Calculated properties

Calculations on an AuPd2InSn2(11-20) slab (P-3m1, trigonal) (6.8 Å thick layer) with DFT-r2SCAN yield a mean nearest-neighbour (NN) spacing of 2.725 Å, an extent of the slab's atomic coordinates along the surface normal of 4.930 Å and a minimum nearest-neighbour distance of 2.616 Å.